First-principles data

According to AM05, Ag₆TaNbS₈ (P4̄m2) has an enthalpy of formation of -0.45 eV/atom.

At the HSE06 level, B₇As₂Sb₅ (R3m) shows an enthalpy of formation of 0.23 eV/atom.

According to LDA, SiGeS₄ (P2₁) (remark: doubtful: it includes the strain energy of another functional's geometry) has an enthalpy of formation of -0.56 eV/atom.

According to MACE-MPA-0 (machine-learned potential), Hf2CrN (P63/mmc) (remark: not the ground state) has an enthalpy of formation of -0.65 eV/atom.